{"compound": "clean Cu(111) surface", "system": "reaction Hf(NMe2)4 → C8H23HfN4* + H* (by C-H scission; Hf(NMe2)4 = tetrakis(dimethylamido)hafnium) at a full inhibitor layer of 1,2,4-triazole (bound by triazole → C2H2N3* + ½ H2; 5.4 per nm²), A = 1.48 nm², P = 10 Pa", "method": "transition-state theory on rev-vdW-DF2//r²SCAN+rVV10", "remark": "not checked against measurements; assumes that the H is carried off; the inhibitors move aside, over an unknown barrier; with estimated vibrations", "log₁₀ of the net reaction rate per surface site (s⁻¹) at 150 °C, side reactions ignored": -3.1, "log₁₀ of the net reaction rate per surface site (s⁻¹) at 250 °C, side reactions ignored": -2.2, "log₁₀ of the net reaction rate per surface site (s⁻¹) at 350 °C, side reactions ignored": -2.6}
{"compound": "clean (100)-oriented TiN surface", "system": "reaction Ru(EtCp)(dmpd) → Ru(EtCp)* + dmpd* (Ru(EtCp)(dmpd) = (2,4-dimethylpentadienyl)(ethylcyclopentadienyl)ruthenium) at a full inhibitor layer of butanethiol (bound by BuSH → C4H9S* + ½ H2; 5.6 per nm²), A = 1.78 nm², P = 10 Pa", "method": "transition-state theory on rev-vdW-DF2//r²SCAN+rVV10", "remark": "not checked against measurements; a surface atom is drawn up, over an unknown barrier; from a constrained structure, not a true saddle; its electronic state is in doubt; the final products' energy is unknown; the inhibitors move aside, over an unknown barrier; the reference layer relaxed to a lower form; the top may be a constrained point on the way into the layer; with estimated vibrations", "log₁₀ of the net reaction rate per surface site (s⁻¹) at 150 °C, side reactions ignored": -98.0, "log₁₀ of the net reaction rate per surface site (s⁻¹) at 250 °C, side reactions ignored": -79.5, "log₁₀ of the net reaction rate per surface site (s⁻¹) at 350 °C, side reactions ignored": -66.9}
{"compound": "a-Al2O3 slab with 7.2 surface OH per nm²", "system": "reaction C2H2N3* + H2 → triazole + H* at a full inhibitor layer of 1,2,4-triazole (bound by triazole + OH* → C2H2N3* + H2O; 2.7 per nm²), A = 1.11 nm², P = 10 Pa", "method": "transition-state theory on rev-vdW-DF2//r²SCAN+rVV10", "remark": "r2SCAN+rVV10 missed its lab check on layers' densities and losses; one patch of a glass that a learned potential made; the slab has a lower form", "log₁₀ of the net reaction rate per surface site (s⁻¹) at 150 °C, side reactions ignored": -28.0, "log₁₀ of the net reaction rate per surface site (s⁻¹) at 250 °C, side reactions ignored": -22.1, "log₁₀ of the net reaction rate per surface site (s⁻¹) at 350 °C, side reactions ignored": -18.1, "log₁₀ of the net reaction rate per surface site (s⁻¹) at 450 °C, side reactions ignored": -15.3}
{"compound": "clean W(110) surface", "system": "reaction AlMe3 → C3H8Al* + H* (by C-H scission; AlMe3 = trimethylaluminium), A = 1.13 nm², P = 10 Pa", "method": "transition-state theory on rev-vdW-DF2//r²SCAN+rVV10", "remark": "this method missed its lab check on sticking probabilities; a lower path may exist; with estimated vibrations", "log₁₀ of the net reaction rate per surface site (s⁻¹) at 150 °C, side reactions ignored": 4.5, "log₁₀ of the net reaction rate per surface site (s⁻¹) at 250 °C, side reactions ignored": 4.4, "log₁₀ of the net reaction rate per surface site (s⁻¹) at 350 °C, side reactions ignored": 4.4, "log₁₀ of the net reaction rate per surface site (s⁻¹) at 450 °C, side reactions ignored": 4.4}
{"compound": "H-terminated Si(100)-(2×1), one H per surface dimer atom", "system": "reaction Si-H* + TiBr4 → Si-TiBr3* + HBr, A = 1.18 nm², P = 10 Pa", "method": "transition-state theory on HSE06-D3(BJ)//r²SCAN+rVV10", "remark": "r2SCAN+rVV10 missed its lab check on sticking probabilities; with estimated vibrations", "log₁₀ of the net reaction rate per surface site (s⁻¹) at 150 °C, side reactions ignored": -10.9, "log₁₀ of the net reaction rate per surface site (s⁻¹) at 250 °C, side reactions ignored": -9.0, "log₁₀ of the net reaction rate per surface site (s⁻¹) at 350 °C, side reactions ignored": -7.6, "log₁₀ of the net reaction rate per surface site (s⁻¹) at 450 °C, side reactions ignored": -6.6}
{"compound": "Cu2O(100) with 5.6 bridging OH per nm² (a model of copper's native oxide)", "system": "reaction [C2H5O]* + Ru(tmm)(CO)3 → [C2H5O]Ru(tmm)(CO)2* + CO (Ru(tmm)(CO)3 = tricarbonyl(trimethylenemethane)ruthenium) at a full inhibitor layer of ethanol (bound by EtOH + OH* → C2H5O* + H2O; 5.6 per nm²), 1.43 nm² cell, gas at 10 Pa", "method": "transition-state theory on rev-vdW-DF2//r²SCAN+rVV10", "remark": "not checked against measurements; from a constrained structure, not a true saddle; the final products' energy is unknown; with estimated vibrations", "log₁₀ of the net reaction rate per surface site (s⁻¹) at 150 °C, side reactions ignored": -47.0, "log₁₀ of the net reaction rate per surface site (s⁻¹) at 250 °C, side reactions ignored": -38.2, "log₁₀ of the net reaction rate per surface site (s⁻¹) at 350 °C, side reactions ignored": -32.1}
{"compound": "bare WC(0001), ending in W", "system": "reaction MoOCl4 → MoOCl3* + Cl*, A = 0.88 nm², P = 10 Pa", "method": "transition-state theory on optB88-vdW//r²SCAN+rVV10", "remark": "r2SCAN+rVV10 missed its lab check on sticking probabilities; an upper limit; no saddle was found", "log₁₀ of the net reaction rate per surface site (s⁻¹) at 150 °C, side reactions ignored": 4.2, "log₁₀ of the net reaction rate per surface site (s⁻¹) at 250 °C, side reactions ignored": 4.2, "log₁₀ of the net reaction rate per surface site (s⁻¹) at 350 °C, side reactions ignored": 4.1, "log₁₀ of the net reaction rate per surface site (s⁻¹) at 450 °C, side reactions ignored": 4.1}
{"compound": "a-Si3N4 with an areal density of 4.3 per nm² for NH2 and 4.3 per nm² for NH", "system": "reaction N-H* + SiH3(NiPr2) → N-SiH3* + HNiPr2 (SiH3(NiPr2) = (diisopropylamino)silane), A = 1.16 nm², P = 10 Pa", "method": "transition-state theory on r²SCAN+rVV10", "remark": "this method missed its lab check on sticking probabilities; a lower path may exist; its edge-sharing tetrahedra may be unusually reactive; one patch of a glass that a learned potential made; the slab has a lower form", "log₁₀ of the net reaction rate per surface site (s⁻¹) at 150 °C, side reactions ignored": -8.3, "log₁₀ of the net reaction rate per surface site (s⁻¹) at 250 °C, side reactions ignored": -7.1, "log₁₀ of the net reaction rate per surface site (s⁻¹) at 350 °C, side reactions ignored": -6.3, "log₁₀ of the net reaction rate per surface site (s⁻¹) at 450 °C, side reactions ignored": -5.8}
{"compound": "a-SiO2 slab with 4.1 surface OH per nm²", "system": "reaction OH* + Hthd → thd* + H2O (Hthd = 2,2,6,6-tetramethyl-3,5-heptanedione (enol)), A = 1.45 nm², P = 10 Pa", "method": "transition-state theory on rev-vdW-DF2//r²SCAN+rVV10", "remark": "this method missed its lab check on sticking probabilities; one patch of a glass that a learned potential made; the slab has a lower form", "log₁₀ of the net reaction rate per surface site (s⁻¹) at 150 °C, side reactions ignored": -4.0, "log₁₀ of the net reaction rate per surface site (s⁻¹) at 250 °C, side reactions ignored": -3.8, "log₁₀ of the net reaction rate per surface site (s⁻¹) at 350 °C, side reactions ignored": -3.5, "log₁₀ of the net reaction rate per surface site (s⁻¹) at 450 °C, side reactions ignored": -3.4}
{"compound": "a-Ta2O5 (4.7 OH/nm²) bearing O-MoF5* from O-H* + MoF6 → O-MoF5* + HF", "system": "reaction MoF5* + H2 → MoHF4* + HF, A = 1.27 nm², P = 10 Pa", "method": "transition-state theory on HSE06-D3(BJ)//r²SCAN+rVV10", "remark": "not checked against measurements; a lower path may exist; one patch of a glass that a learned potential made; the precursor's own reaction is doubtful; the slab has a lower form", "log₁₀ of the net reaction rate per surface site (s⁻¹) at 150 °C, side reactions ignored": -14.7, "log₁₀ of the net reaction rate per surface site (s⁻¹) at 250 °C, side reactions ignored": -11.5, "log₁₀ of the net reaction rate per surface site (s⁻¹) at 350 °C, side reactions ignored": -9.3, "log₁₀ of the net reaction rate per surface site (s⁻¹) at 450 °C, side reactions ignored": -7.8}
{"compound": "clean Mo(110) surface", "system": "reaction MoOF4 → MoOF3* + F* at a full inhibitor layer of aniline (bound by aniline → C6H6N* + ½ H2; 2.6 per nm²), A = 1.54 nm², P = 10 Pa", "method": "transition-state theory on optB88-vdW//r²SCAN+rVV10", "remark": "not checked against measurements; each molecule is taken to wait as the bound ion; its electronic state is in doubt; the adsorbed precursor is ionized, so this holds only at about one per cell; the inhibitors move aside, over an unknown barrier; the product can fall back, so it assumes a further step that takes 1 s; the top may be a constrained point on the way into the layer; with estimated vibrations", "log₁₀ of the net reaction rate per surface site (s⁻¹) at 250 °C, side reactions ignored": -2.6, "log₁₀ of the net reaction rate per surface site (s⁻¹) at 400 °C, side reactions ignored": -2.8, "log₁₀ of the net reaction rate per surface site (s⁻¹) at 550 °C, side reactions ignored": -4.5}
{"compound": "clean Ru(0001) surface", "system": "reaction Hf(NMe2)4 → C8H23HfN4* + H* (by C-H scission; Hf(NMe2)4 = tetrakis(dimethylamido)hafnium) at a full inhibitor layer of C6H6 (bound by C6H6 → C6H6*; 2.5 per nm²), A = 1.57 nm², P = 10 Pa", "method": "transition-state theory on r²SCAN+rVV10", "remark": "not checked against measurements; assumes that the H is carried off; includes a rearrangement of the surface; the inhibitors move aside, over an unknown barrier; with estimated vibrations", "log₁₀ of the net reaction rate per surface site (s⁻¹) at 150 °C, side reactions ignored": -16.5, "log₁₀ of the net reaction rate per surface site (s⁻¹) at 250 °C, side reactions ignored": -14.7, "log₁₀ of the net reaction rate per surface site (s⁻¹) at 350 °C, side reactions ignored": -13.4}